First-principles data

When a small hole polaron in WO2Cl2 (tungsten dichloride dioxide) (No. 26) is calculated with r2SCAN+rVV10, the polaron binding energy is 0.69 eV, the height of the level above the top of the valence band is 1.83 eV, the structural distortion energy ΔE_dist is 1.14 eV and the hopping energy barrier E_hop is 0.13 eV.